Calculated properties

Crystal, Case, Method, Remark, Result
reaction [Ga(C2H3O2)2(H2O)4]⁺ + C2H3O2⁻ ⇌ [Ga(C2H3O2)3(H2O)3] + H2O in water, "ligand, in any protonation state: acetate", r²SCAN-D4/SMD//B3LYP-D4 with no outer waters, the same calculation in ωB97M-V/SMD missed its lab check; the method's mean absolute error on like measurements is 10.1 log units, binding constant expressed as log10 K at 25 °C 10.4
"Mg/Si co-substituted GaN in the layered hexagonal phase, kept flat, with cation-site fractions of 8.33% and 8.33%, respectively", "clamped to the wurtzite phase's (0001) plane at -2% biaxial strain, one quasi-random Ga40Mg4Si4N48 cell", r²SCAN, the same calculation in HSE06 missed its lab check, calculated energy band gap (counting any defect levels) 2.2 eV